DFT results

Crystal; Symmetry; Case; Theory; Result
Nb7BaO9; No. 123; cadmium incorporated on the niobium sublattice (CdNb) (site 3 of 3), 14.3% Cd; LDA (VWN); density of electronic states g(E) within roughly 0.4 eV on either side of the Fermi level 0.341 states/eV per atom
YScZnIn; P42/mmc; -; DFT-LDA; density of electronic states g(E) within roughly 0.4 eV on either side of the Fermi level 0.718 states/eV per atom
Ti5NbAl2C4; P3m1; -; DFT-LDA; density of electronic states g(E) within roughly 0.4 eV on either side of the Fermi level 0.341 states/eV per atom
Ru3Cr; No. 194; -; r2SCAN meta-GGA; "density of electronic states g(E) within roughly 0.4 eV on either side of the Fermi level 1.042 states/eV per atom; Hill-averaged shear modulus G_H 171.3 GPa; Hill-averaged Young's modulus 436.1 GPa; C11 535.1 GPa; C12 205.1 GPa; C13 200.6 GPa"